Task: estimate the r2SCAN result for the 12 O atoms (those within 4 Å of the defect) at an O vacancy holding one H (charge -1; as H on metal; the missing O was bonded to 1 In, 1 Ga and 1 Zn; nearest metals In at 2.0 Å, Zn at 2.0 Å, Ga at 2.0 Å, Ga at 3.0 Å and Zn at 3.7 Å) in low-density a-InGaZnO4 (ρ = 4.75 g/cm³) (remark: not checked against measurements; a learned potential made the glass; it may ionize in a larger cell; metals trap two of the electrons, and in HSE06 such forms are almost never as stable as charge +1; without the cell's charged background, about 0.2 eV higher per unit of positive charge).
Answer: mean initial-state chemical shift in O 1s binding energy with respect to the same sites in the defect-free host -0.19 eV